Task: estimate the DFT (r2SCAN) result for SrIrSi (space group P4/nmm).
Answer: lattice parameter a 4.102 Å, c-axis lattice parameter 8.786 Å, theoretical density 6.919 g/cm3, mean NN distance 2.676 Å and mean Ir–neighbor distance (4 nearest neighbors) 2.393 Å

Q: What does DFT (r2SCAN) give for the point defect Pd_Ag (13-fold site) in Ca2ScAg3 (space group P4/mmm) (x_Pd = 16.7%)?
A: The lattice parameter a is 3.529 Å, the c-axis lattice parameter is 10.93 Å, the mean dopant-site bond length (CN = 13) is 3.187 Å and the per-atom volume change ΔV/V_0 is -1.917 %.

Task: estimate the DFT (PBEsol) result for InSnBr3 (space group R-3).
Answer: lattice parameter a 7.702 Å, c-axis lattice parameter 21.48 Å, theoretical density 4.273 g/cm3, mean NN distance 2.962 Å and shortest nearest-neighbor distance 2.897 Å

Task: estimate the DFT (r2SCAN) result for the point defect Se_P (next to 1 B) in Al2BP2As (space group P3m1) (substitution level 1/18).
Answer: lattice parameter a 3.709 Å, c-axis lattice parameter 9.264 Å, average distance from the impurity site to its closest neighbour 2.149 Å and per-atom volume change ΔV/V_0 0.187 %

Q: What does DFT (r2SCAN) give for Si substituting for P (next to 3 Al and 1 In) in InAl5P6 (space group C222) (1 in 12)?
A: The lattice parameter a is 5.519 Å, the lattice parameter b is 16.90 Å, the c-axis lattice parameter is 5.522 Å, the mean dopant-site bond length (CN = 4) is 2.472 Å and the per-atom volume change ΔV/V_0 is 0.986 %.

Q: What does DFT (PBEsol) give for the point defect Ni_Pd (site 1 of 2) in CoPd (space group P-6m2) (x_Ni = 6.25%)?
A: The lattice parameter a is 2.635 Å, the c-axis lattice parameter is 16.77 Å, the mean dopant-site bond length (CN = 12) is 2.633 Å and the per-atom volume change ΔV/V_0 is -1.126 %.

Q: What does DFT (r2SCAN) give for Y3CoTe (space group P2_1/m)?
A: The lattice parameter a is 8.144 Å, the lattice parameter b is 3.903 Å, the c-axis lattice parameter is 8.512 Å, the theoretical density is 5.785 g/cm3, the mean NN distance is 2.858 Å and the interaxial angle β in the conventional cell is 105.9 degrees.

Q: What does DFT (PBEsol) give for HfNiSi2 (space group P2_1/m) (remark: doubtful: the k-mesh, or the interpolation on it, may be too coarse)?
A: The lattice parameter a is 3.617 Å and the lattice parameter b is 3.785 Å.

Q: What does DFT (r2SCAN) give for the point defect Ga_Si in Cu2HgSiS3Te (space group Cm) (substitution level 1/4)?
A: The lattice parameter a is 8.030 Å, the lattice parameter b is 7.924 Å, the c-axis lattice parameter is 6.644 Å, the mean dopant-site bond length (CN = 3) is 2.287 Å and the per-atom volume change ΔV/V_0 is 0.719 %.

Q: What does DFT (r2SCAN) give for S substituting for O (3-fold site) in Zn2WO4 (space group C2/c) (1 in 16)?
A: The lattice parameter a is 8.024 Å, the lattice parameter b is 11.15 Å, the c-axis lattice parameter is 4.881 Å, the mean dopant-site bond length (CN = 3) is 2.336 Å and the per-atom volume change ΔV/V_0 is 5.224 %.

Q: What does DFT (r2SCAN) give for Ca2SnBi4 (space group I4/mmm)?
A: The lattice parameter a is 6.854 Å and the c-axis lattice parameter is 9.603 Å.

Q: What does DFT (PBEsol) give for the point defect Si_Ga in FeCo2Ga (space group Fm-3m) (substitution level 1/8)?
A: The lattice parameter a is 5.627 Å, the mean dopant-site bond length (CN = 8) is 2.386 Å and the per-atom volume change ΔV/V_0 is -0.511 %.

Task: estimate the DFT (r2SCAN) result for the point defect Cl_Se in PbSe2 (space group I4/mcm) (substitution level 1/16).
Answer: lattice parameter a 6.499 Å, c-axis lattice parameter 7.784 Å, average distance from the impurity site to its closest neighbour 2.961 Å and per-atom volume change ΔV/V_0 0.369 %

Q: What does DFT (PBEsol) give for SiO2 (space group P21)?
A: The lattice parameter a is 4.995 Å, the lattice parameter b is 8.334 Å and the c-axis lattice parameter is 5.073 Å.

Q: What does r²SCAN+rVV10 give for the point defect Br_Te (site 2 of 2) in WMoS2Te2 (space group P-3m1) (x_Br = 6.25%)?
A: The lattice parameter a is 3.326 Å, the c-axis lattice parameter is 26.90 Å, the mean dopant-site bond length (CN = 3) is 2.618 Å and the per-atom volume change ΔV/V_0 is -0.366 %.

Q: What does DFT (r2SCAN) give for the point defect W_Ti in Ti2Pt9In (space group P4/mmm) (substitution level 1/4)?
A: The lattice parameter a is 3.950 Å, the c-axis lattice parameter is 11.92 Å, the mean dopant-site bond length (CN = 12) is 2.761 Å and the per-atom volume change ΔV/V_0 is 0.481 %.

Task: estimate the DFT (r2SCAN) result for the point defect Mo_V in Cr3Si-type V3Pt (substitution level 1/24).
Answer: lattice parameter a 4.793 Å, mean dopant-site bond length (CN = 14) 2.803 Å and per-atom volume change ΔV/V_0 0.600 %

Task: estimate the DFT (r2SCAN) result for Co4Zn (space group I4/m).
Answer: lattice parameter a 5.624 Å, c-axis lattice parameter 3.557 Å, theoretical density 8.887 g/cm3, mean NN distance 2.473 Å and shortest nearest-neighbor distance 2.462 Å

Task: estimate the DFT (r2SCAN) result for the point defect Mn_Ti (site 2 of 2) in Ti2Ir2Co2ZnGa (space group P-4m2) (substitution level 1/8).
Answer: lattice parameter a 4.225 Å, c-axis lattice parameter 5.965 Å, mean dopant-site bond length (CN = 8) 2.566 Å and per-atom volume change ΔV/V_0 -0.579 %

Q: What does hybrid DFT (HSE06) give for Cs2TlAs (space group P2_1/m)?
A: The lattice parameter a is 8.430 Å, the lattice parameter b is 5.031 Å, the c-axis lattice parameter is 8.562 Å, the theoretical density is 5.322 g/cm3, the mean NN distance is 3.298 Å and the interaxial angle β in the conventional cell is 110.5 degrees.

Task: estimate the DFT (PBEsol) result for a slab cut parallel to the (001) plane of Li2CuSn2 (with a thickness of about 10 Å).
Answer: lattice parameter a 4.392 Å, lattice parameter b 4.392 Å, mean NN distance 2.607 Å and thickness between the outermost atoms 8.028 Å

Task: estimate the DFT (r2SCAN) result for Se substituting for Br in Sr3AsClBr2 (space group P4/mmm) (1 in 8).
Answer: lattice parameter a 6.166 Å, c-axis lattice parameter 6.264 Å, mean dopant-site bond length (CN = 4) 2.983 Å and per-atom volume change ΔV/V_0 -0.205 %

Q: What does DFT (r2SCAN) give for SrRhNiGa2 (space group I-4m2)?
A: The lattice parameter a is 4.158 Å and the c-axis lattice parameter is 10.79 Å.

Q: What does DFT (PBEsol) give for Sc2ZrCo3 (space group P-3m1)?
A: The lattice parameter a is 4.391 Å and the c-axis lattice parameter is 10.74 Å.